Calculated properties

compound  case  method  remark  result
amorphous GaZnO_x (Ga/Zn = 1/2)  Zn atom (bonded to 4 O; 3.91 Å from the defect) at interstitial H (charge -1; as a hydroxyl; nearest metals Ga at 2.3 Å, Ga at 2.5 Å, Ga at 2.5 Å, Zn at 3.0 Å and Zn at 3.5 Å)  r2SCAN  such values missed their lab check; a learned potential made the glass; metals trap two of the electrons, and in HSE06 such forms are almost never as stable as charge +1  ⁶⁷Zn quadrupolar coupling constant C_Q -12.9 MHz; EFG asymmetry parameter η 0.52
amorphous GaZnO_x (Ga/Zn = 1/5)  Zn atom (neighbours O at 1.92, 1.97 and 2.07 Å; H at 1.61 Å; nearest metal Zn at 2.76 Å; 1.61 Å from the defect) at interstitial H (charge -1; as H on metal; nearest metals Zn at 1.6 Å, Zn at 1.7 Å, Zn at 2.7 Å, Zn at 2.9 Å and Zn at 3.0 Å)  LAK on r2SCAN geometries  such values missed their lab check; a learned potential made the glass; usually not the lowest form at this charge; includes a lasting rearrangement of the glass  ⁶⁷Zn quadrupolar coupling constant C_Q 22.2 MHz; EFG asymmetry parameter η 0.32
amorphous InZnO_x (In/Zn = 1/3)  Zn atom (bonded to 4 O; 3.82 Å from the defect) at an O vacancy holding one H (charge +1; as H on metal; the missing O was bonded to 1 In and 3 Zn; nearest metals Zn at 1.8 Å, In at 2.1 Å, Zn at 2.5 Å, Zn at 2.6 Å and Zn at 2.9 Å)  LAK on r2SCAN geometries  such values missed their lab check; a learned potential made the glass; the sign means little, as η is near 1  ⁶⁷Zn quadrupolar coupling constant C_Q -15.5 MHz